DFT results

DFT-r2SCAN run on monoclinic Y8In2Ga (C2/m) finished: magnetization = 0.052 T, electron spin polarisation at ε_F = 0.0 %
DFT-r2SCAN run on tetragonal BaCo4B4 (P42/n) finished: magnetization = 0.24 T, electron spin polarisation at ε_F = 80 %
DFT-r2SCAN run on Y4CoRh3 (P4/mmm) finished: magnetization = 0.040 T, electron spin polarisation at ε_F = 21 %
DFT-r2SCAN run on tetragonal LaMnRuSi2 (I-4m2) finished: magnetization = 0.36 T, electron spin polarisation at ε_F = 33 %
r2SCAN+rVV10 run on trigonal RbCaPuCl6 (P-31c) finished: magnetization = 0.20 T
DFT-r2SCAN run on monoclinic Ca4GeBi (C2/c) finished: magnetization = 0.023 T, electron spin polarisation at ε_F = -61 %
DFT-r2SCAN run on monoclinic Ni8Pt2Ge (C2/m) finished: magnetization = 0.45 T, electron spin polarisation at ε_F = -62 %
r2SCAN+rVV10 run on tetragonal Cs2KThAt6 (P4/mmm) finished: magnetization = 0.021 T, electron spin polarisation at ε_F = 100 %
DFT-r2SCAN run on trigonal Sc2HfCo3 (P-3m1) finished: magnetization = 0.16 T, electron spin polarisation at ε_F = 52 %
DFT-r2SCAN run on Cs2NaCdF6 (Fm-3m) finished: magnetization = 0.066 T, electron spin polarisation at ε_F = -100 %
r2SCAN+U run on cubic Fr2NaPuI6 (Fm-3m) finished: magnetization = 0.12 T
r2SCAN+U run on Mg3Mn2Si4O14 (C2/c) finished: magnetization = 0.36 T